InGaZnO$_4$ (amorphous, quench rate = 3 K/ps), O atom (bonded to 1 In, 2 Ga and 1 Zn; 3.82 Å from the defect) at interstitial H (charge +1; as a hydroxyl; nearest metals Zn at 2.4 Å, Zn at 2.5 Å, In at 2.6 Å, In at 2.8 Å and Ga at 3.3 Å) / LAK on r²SCAN geometries (remark: such values missed their lab check; a learned potential made the glass) / ¹⁷O C_Q: -2.70 MHz